{"formula": "alpha-iron", "xc": "DFT (PBEsol)", "net moment [μB per atom]": 2.09, "experiment": "saturation moment per atom 2.22 μB (from saturation magnetisation)"}